Simulation summary

Compound & Symmetry & Case & Method & Remark & Result \\
\hline
ordered TiTe1.5S0.5 & - & nanosheet, -1.5% biaxial strain in its plane & DFT (r2SCAN) & - & density of states within about 0.2 eV of the Fermi level 0.529 states/eV per atom \\
ReS2SnTe2 & Imm2, #44 & - & DFT (PBE) & - & density of states within about 0.4 eV of the Fermi level 0.398 states/eV per atom \\
hexagonal GeO2 & - & - & DFT (PBEsol) & doubtful & hole mass (harmonic mean over directions) 5.046 m_e \\
Bi3In4Sb & Pmma, #51 & Pmma order with 25% unlike pairs & PET-OMAD-S (machine-learned potential) & - & energy relative to the I4mm order -1.103 meV/atom \\
In2LaLuO6 & R32, #155 & - & DFT (PBEsol) & without LO-TO splitting & highest zone-center phonon frequency 631 cm-1 \\
Se2W & - & nanosheet & DFT (r2SCAN) & - & lattice constant a 3.314 Å; mean distance to the nearest neighbour 2.534 Å; height between the outermost atoms 3.322 Å \\
ordered ZnS0.6Se0.4 & R3m, #160 & - & DFT (PBEsol) & - & calculated band gap 1.40 eV \\
AlCl3 & C2/m, #12 & -2.4% biaxial strain in the (001) plane & HSE06@PBE & - & calculated band gap 6.59 eV \\